First-principles data

Q: What does optB88-vdW//rev-vdW-DF2 give for the reaction Ti(CH3)2(NH3)Cp2* → Ti(CH3)(NH3)Cp2* + CH3* on N/Ti-terminated TiN(100) (remark: this method puts whole depositions too far uphill)?
A: The reaction energy at infinite separation of the adsorbed species is -0.27 eV.

Task: estimate the r2SCAN meta-GGA result for an O atom (bonded to 2 In and 2 Zn; 3.81 Å from the defect) at an O vacancy (charge +2; the missing O was bonded to 2 In and 2 Zn; nearest metals Zn at 1.8 Å, Zn at 2.0 Å, In at 2.4 Å, In at 2.4 Å and Ga at 3.1 Å) in a-In–Ga–Zn–O with cation ratio In:Ga:Zn = 5:1:3 (remark: not checked against measurements; a learned potential made the glass; includes a lasting rearrangement of the glass; without the cell's charged background, about 0.2 eV higher per unit of positive charge; with the core hole its sign may differ).
Answer: initial-state O 1s binding energy relative to the average for oxygen in the defect-free film -0.23 eV and initial-state O 1s core-level binding energy shift relative to the same atom in the defect-free structure -0.06 eV

Q: What does HSE06 on r2SCAN geometries give for an O atom (bonded to 2 In and 2 Ga at 1.91 to 2.33 Å) in a-InGaO (In:Ga = 1:5) (no defects, quench #5) (remark: such values missed their lab check; a learned potential made the glass)?
A: The nuclear quadrupole coupling constant C_Q of ¹⁷O is 2.76 MHz.

Q: What does harmonic transition-state theory on r2SCAN+rVV10//rev-vdW-DF2 give for decomposition of SiH3CH3* to CH3* + SiH3* on t-WSi2(112) with Si termination and a precoverage of 4.0 N(CH3)2/nm² (1.24 nm² surface supercell) (remark: the same calculation in rev-vdW-DF2 missed its lab check on clean surfaces' barriers; the barrier may be too low, as DFT didn't follow the whole path)?
A: The log10 of the forward rate coefficient in s⁻¹ at 200 °C is -5.9, the log10 of the forward rate coefficient in s⁻¹ at 300 °C is -2.6, the log10 of the forward rate coefficient in s⁻¹ at 400 °C is -0.3, the 300 °C reverse rate constant per site at unit coverages, log10(k/s⁻¹) is -5.9 and the common logarithm of the reaction probability per surface collision from the gas phase at 300 °C, layer blocking not included is -15.2.

Q: What does r2SCAN+rVV10 give for the etch step O3(g) → O (on 1 C) + O2 (on 1 C) (O3 breaking its O-O bond) on bare diamond(100), with symmetric dimers (2×1) (surface unit cell of 1.01 nm²) (remark: its electronic state is in doubt; r2SCAN+rVV10's magnetism here may be an artefact)?
A: The ZPE correction to the reaction energy (separated reactants → product) is 0.08 eV.

Q: What does rev-vdW-DF2 give for the reaction Rh(EtCp)(chd)* → Rh(cyclo[CH2CHCHCHCHCH])(EtCp)* + H* on Rh(111) precovered with 7.6 O per nm² (1.57 nm² cell, chd: 1,3-cyclohexadiene) (remark: this method missed its lab check on clean surfaces' barriers; the layer has a lower arrangement that the search missed; counts from the reactant's rearranged layer; the top may be too high, as its layer is in a higher form than the reactant's; the search may have missed a lower arrangement of the layer; it binds differently on the clean surface)?
A: The ΔE_a,app (covered − clean), with gas-phase reference states is -0.22 eV.

Task: estimate the DFT (PBEsol) result for Re_5 cluster on the clean TaC(100) surface (lowest-lying isomer found, unreacted with the support) (remark: the same calculation in r2SCAN+rVV10 missed its lab check).
Answer: per-atom dissociation energy of the supported cluster into isolated adatoms 2.05 eV, energy to remove one atom from the cluster as an isolated adatom 2.16 eV, excess energy per atom relative to the bulk metal 1.67 eV, mean adsorption energy per atom relative to free atoms (positive = exothermic) 7.12 eV and ΔE of fission into supported clusters of size 3 and 2 3.68 eV

Q: What does r2SCAN meta-GGA give for fcc Al Σ3(111)[1-10] symmetrical tilt grain boundary with Zr solute (most energetically favourable site, 1 impurity atom per 0.83 nm²) (remark: may depend on the cell's size)?
A: The nearest Al neighbour distance from the Zr solute is 2.86 angstrom, the QTAIM charge of the Zr solute is 0.78 e and the Voronoi volume V_V of solute Zr is 16.7 Å³.

Q: What does rev-vdW-DF2 give for an ordered monolayer of the carboxylic acid C12H24O3 (R-COOH → RCOO* + ½ H2, R = 11-hydroxyundecyl) on clean Ag(111) single-crystal surface (packing density 3.97 molecules/nm², 2 per supercell) (remark: not checked against measurements)?
A: The energy of reaction per attached molecule starting from the unfunctionalised substrate and the gas (negative if downhill) is -1.19 eV, the reaction energy per unit area relative to the uncoated surface and gas-phase molecules (negative = favorable) is -4.7 eV/nm² and the work function of the surface without the monolayer is 4.78 eV.

Task: estimate the r2SCAN meta-GGA result for an O atom (bonded to 3 Ga; 2.08 Å from the defect) at an O vacancy (charge 0; the missing O was bonded to 3 Ga; nearest metals Ga at 1.5 Å, Ga at 1.5 Å, Ga at 2.0 Å, Ga at 3.2 Å and Zn at 3.3 Å) in a-GaZnO (Ga:Zn = 5:1) (remark: such values missed their lab check; a learned potential made the glass).
Answer: nuclear quadrupole coupling constant C_Q of ¹⁷O 2.43 MHz and η_Q 0.60

Task: estimate the r2SCAN+rVV10 result for the reaction Si-O + NH3 → Si-NH2 + H-O of one molecule with one Si-O bond in a-ZrSiO4 (scission of one typical 1.64 Å bond, first shell of attacked Si: 4 O, of departing O: 1 Si + 2 Zr, O-centered angles involving this bond 113° and 132°) (remark: a learned potential made the glass; other bonds change too).
Answer: ΔZPE of the pre-reaction complex (vs. free molecule + bare glass) 0.12 eV and reaction-energy zero-point correction ΔZPE (free gas and pristine glass as reference) 0.12 eV

Q: What does harmonic transition-state theory on r2SCAN+rVV10//rev-vdW-DF2 give for dissociation of adsorbed AlH(CH3)Cl into Al(CH3)Cl* and H* on Al-terminated Ni2Al3(10-11) (remark: the same calculation in rev-vdW-DF2 missed its lab check on barriers)?
A: The log10 of the forward rate coefficient in s⁻¹ at 200 °C is 7.6, the log10 of the forward rate coefficient in s⁻¹ at 300 °C is 8.6, the log10 of the forward rate coefficient in s⁻¹ at 400 °C is 9.3, the 300 °C reverse rate constant per site at unit coverages, log10(k/s⁻¹) is 10.3 and the log₁₀ of the surface reaction probability per collision from the gas phase at 300 °C is 0.0.

Q: What does LAK with a full core hole on r2SCAN geometries give for an O atom (neighbours Ga at 1.89 Å (which has 4 O), In at 2.13 Å (5 O), In at 2.27 Å (5 O), In at 2.32 Å (5 O)) in a-In–Ga–Zn–O with cation ratio In:Ga:Zn = 2:2:1 (defect-free, melt-quenched sample 7, broadened by 1 eV, energy scale aligned to the experimental peak of ZnO) (remark: not checked against measurements; a learned potential made the glass)?
A: The O K-edge XANES peak height (absolute cross section, peak 1 of 3) is 1.25 Mb, the maximum cross-section σ_max of O K-edge absorption peak 2 of 3 is 0.64 Mb and the photoabsorption cross-section σ at the 3rd of 3 O K-edge peaks is 0.65 Mb.

Task: estimate the r2SCAN meta-GGA result for PtAl2 in Fm-3m (fluorite-type structure, under a constant hydrostatic tension of 2 GPa, in tension along [100], other stresses relaxed, stress and strain counted from the hydrostatic state).
Answer: frequency of the softest non-translational phonon mode in a small supercell under 7.5% tensile strain (negative values denote imaginary modes) 1.53 THz

Task: estimate the finite-field PBEsol result for those unreacted N-H bonds that were held in place (15 per cell) around the step Mo(CO)6 → Mo(CO)5* + CO on β-phase Si3N4 (0001) surface with areal densities of 6.0 NH2/nm² and 6.0 NH/nm² (1.5 nm² supercell) (remark: not checked against measurements; each bond is taken as a local mode).
Answer: combined infrared band strength of their stretches prior to the step, for polarisation normal to the surface 172 km/mol

Task: estimate the optB88-vdW//rev-vdW-DF2 result for MoF6 on Mo3Si(110) with Si termination and an Mo precoverage of 17.7 per nm² (1.35 nm² surface supercell) (remark: the same calculation in rev-vdW-DF2 missed its lab check on clean surfaces; it may split as it lands).
Answer: adsorption energy, with more negative values meaning stronger binding -5.68 eV

Q: What does DFT (PBEsol) give for rhenium cluster containing 3 atoms, supported on platinum(111) (adsorption only, no surface reaction) (remark: the same calculation in r2SCAN+rVV10 missed its lab check)?
A: The energy of the heaped or upright form relative to the flat-lying form is 1.49 eV.

Task: estimate the r2SCAN with HSE06 band edges + a polaron self-interaction correction result for a Hf_Ga center in Ga3AlP4 in P-43m (atomically ordered alloy, growth limit most favourable to defect formation, hafnium and gallium chemical potentials of -1.82 and 0 eV, respectively, measured from the elements) (remark: not checked against measurements).
Answer: energy of formation for net charge 0 with the electron chemical potential at the VBM 2.78 eV

Q: What does LAK ΔSCF on r2SCAN geometries give for a random atom in a-InZnO (In:Zn = 5:1) (without defects) (remark: not checked against measurements; a learned potential made the glass)?
A: The average O 1s BE shift for the 16 sites with 3 In and 1 Zn nearest neighbors (vs. the O mean in the defect-free film) is 0.02 eV, the mean O 1s binding energy of the 18 sites bound to 4 In minus that of all O atoms in the defect-free film is 0.14 eV, the mean Zn 2p binding energy of 14 sites minus that of all Zn atoms in the defect-free film is 0.04 eV, the Zn 2p core-level shift (CLS) from the mean Zn 2p BE of the defect-free film, minimum across 14 sites is -0.31 eV, the XPS binding-energy shift of Zn 2p from the zinc average in the defect-free film (highest value among 14 sites) is 0.50 eV and the Zn 2p binding energy shift scatter (1σ, 14 sites) is 0.23 eV.

Q: What does G0W0@ωB97X-D3(BJ)//ωB97X-D3(BJ) give for gaseous PdO(OH) (name: hydroxooxopalladium) (remark: not checked against measurements)?
A: The IE of occupied level 13, numbered from the top with degenerate levels merged is 16.4 eV, the IE of occupied level 14, numbered from the top with degenerate levels merged is 17.1 eV, the IE of occupied level 15, numbered from the top with degenerate levels merged is 27.5 eV, the IE of occupied level 16, numbered from the top with degenerate levels merged is 29.6 eV and the IE of occupied level 17, numbered from the top with degenerate levels merged is 30.6 eV.

Q: What does r2SCAN ΔSCF on r2SCAN+rVV10 geometries give for an S atom (in C8H21HfN2S; bonded to H and Hf; accepting an H bond from O) of the adsorbed product of the step O-Hf(NEt2)3* + H2S → O-Hf(NEt2)2(SH)* + HNEt2 (earlier: Hf(NEt2)4 binds at O-H and loses NEt2 as HNEt2) on α-cristobalite SiO2(101) slab with single (Q3) silanols at a coverage of 4.9 nm⁻² (surface coverage 0.61 nm⁻²) (remark: its lab check passed, but had no case like this; the product may have lower forms)?
A: The BE(S 2p3/2) relative to E_vac of the surface prior to adsorption (single-line experimental calibration) is 167.44 eV.

Q: What does HSE06 ΔSCF on r2SCAN+rVV10 geometries give for a surface Zn atom (bonded to 3 O, and to O of the adsorbate; 1.2 Å below the adsorbate-free surface's top heavy atom) beside the adsorbed product of the step O-H* + Ti(OiPr)4 → O-Ti(OiPr)3* + iPrOH on hydroxylated wurtzite ZnO(0001), with 5.6 bridging OH per nm² (coverage 0.92 per nm²) (remark: its lab check passed, but had no case like this; the slab has an unscreened polarization field; the slab's own field lowers the top's lines by roughly 0.2 eV against the substrate's; its calibration, in a metal, may not carry over; the product may have lower forms)?
A: The BE(Zn 2p3/2) relative to E_vac of the surface prior to adsorption (single-line experimental calibration) is 1024.37 eV.

Q: What does optB88-vdW//rev-vdW-DF2 give for the reaction MoH2Cp2* → MoH2(Cp)* + (Cp)* on Mo(110) (remark: this method puts whole depositions too far uphill; an adsorbate's ring lies on the surface, and has nearly left its metal)?
A: The reaction energy at infinite separation of the adsorbed species is -0.39 eV.

Q: What does PBEsol on HSE06 geometries give for Hf on Al's site next to a vacancy of O in alpha-Al2O3 in R-3c (charge -2, spin 1/2, about C1 symmetry, nucleus: Al with 3 O at 1.92 to 2.08 Å, 2.63 Å from the atom with the most spin) (remark: the isotropic part lacks core polarization)?
A: The ²⁷Al isotropic hyperfine coupling constant is 306 MHz and the axial part b of the aluminum-27 hyperfine interaction (A∥ = A_iso + 2b) is 14.1 MHz.